Simulation summary

r²SCAN run on HoMgSn (I4/mmm, no. 139) finished: density = 6.79 g/cm³, energy above competing phases = -69 meV/atom, states at Fermi level = 0.32 per eV per atom